| Crystal | System | Functional | Bader charge of the reacting Mn atom at the transition state [e] | Bader charge of the reacting N atom at the transition state [e] | Bader charge of the reacting H atom at the transition state [e] |
|---|---|---|---|---|---|
| α-cristobalite SiO2(101) terminated by 4.9 non-geminal single silanol groups per nm² | reaction O-Mn(EtCp)* + NH3 → O-Mn(NH2)* + EtCpH (co-reactant's ligand exchange; following O-H* + Mn(EtCp)2 → O-Mn(EtCp)* + EtCpH; the grafted Mn is bonded to one O and one OH of the surface), surface cell area 1.63 nm² | r2SCAN+rVV10 | 1.46 | -1.26 | 0.32 |